Al2SeS (space group R3m), 2D slab, 2-layer slab | r2SCAN+D3(BJ) | theoretical smallest direct gap 2.922 eV